Formula; Symmetry; System; Method; Remark; Highest Γ-point phonon frequency [1/cm]
Ru2CoAl4; #166; +1% uniaxial deformation along [11-20]; PBEsol; without LO-TO splitting; 354